Calculated properties

β-Si3N4(0001) with 6.0 NH2 and 6.0 NH per nm², band of the N-H stretch of weakly hydrogen-bonded NH bonded to two Si (one mode per cell) at the reacting site after the step Ru(chd)(CO)3 → Ru(chd)(CO)2* + CO (chd = 1,3-cyclohexadiene), 1.5 nm² cell by r²SCAN+rVV10 (remark: such values missed their lab check in r2SCAN+rVV10; the product may have lower forms; rough for a hydrogen-bonded group) -> band position with Morse anharmonic correction 3293 1/cm